Calculated properties

trigonal ordered Cd0.2Zn0.8Se (P3m1, #156) by r²SCAN -> Cd 4d orbital occupancy per atom 10, occupied Cd 4d band centre relative to the VBM -8.15 eV, Zn 3d orbital occupancy per atom 10, occupied Zn 3d band centre relative to the VBM -6.67 eV, Se 4p orbital occupancy per atom 5.2, occupied Se 4p band centre relative to the VBM -2.63 eV
WMo2 (I4/mmm) by r²SCAN -> mean atomic volume 15.7 Å3/atom
rhombohedral La8PtP3Te4 (R-3m, #166) by r²SCAN+rVV10 (remark: metallic, and in good metals electrons carry most of the heat) -> Pugh's ratio B/G 1.86, P-wave velocity VP 4.18 km/s, transverse sound velocity 2.34 km/s, vm 2.60 km/s, θ_Debye 248 K, theoretical minimum κL 0.50 W/m·K
trigonal Ca3Fe3SbSi2O14 (P321, #150) by r²SCAN+U -> electron effective mass along c 2.1 m_0
TlCoFe2Br8 (P1) by r²SCAN+U+rVV10 -> Fe–Br nearest-neighbor distance 2.32 angstrom, Co–Br nearest-neighbor distance 2.50 angstrom, Tl–Br nearest-neighbor distance 3.17 angstrom
orthorhombic Mg5ZrRh6 (Cmmm, #65) by r²SCAN -> partial DOS of Zr 4d states at EF per eV and Zr atom 0.29, partial DOS of Rh 4d states at EF per eV and Rh atom 0.46
tetragonal La2YPd4Ge3 (P-4m2, #115) by r²SCAN -> interband ε2 at 0.5 eV 46, interband ε2 at 0.75 eV 29, interband ε2 at 1 eV 25, interband ε2 at 1.25 eV 22, interband ε2 at 1.5 eV 19, interband ε2 at 2 eV 12
tetragonal Dy2CdGe2 (P4/mbm, #127) by r²SCAN -> ⟨q_Bader⟩(Dy) 1.48 e, ⟨q_Bader⟩(Cd) -0.38 e, ⟨q_Bader⟩(Ge) -1.29 e
Cs2TlAg3Cl6 (P4/mmm) by r²SCAN+rVV10 -> ΔEf -1.25 eV/atom
YPd9Ga2 (P4/mmm) by r²SCAN -> mean Y Bader volume 13.0 Å^3, mean Pd Bader volume 16.6 Å^3, mean Ga Bader volume 12.1 Å^3
monoclinic LiAg2NpS4 (P2/m, #10) by r²SCAN -> Np–S nearest-neighbor distance 2.54 angstrom, Li–S nearest-neighbor distance 2.57 angstrom, Ag–S nearest-neighbor distance 2.62 angstrom
rhombohedral RbK2ScI6 (R3, #146) by r²SCAN+rVV10 -> Vzz(Rb) 1.07 ×10²¹ V/m², quadrupole asymmetry parameter for rubidium 0.00, Rb NQCC (absolute value) 3.46 MHz, highest-frequency Rb NQR line 1.73 MHz, Vzz(Sc) -0.07 ×10²¹ V/m², quadrupole asymmetry parameter for scandium 0.00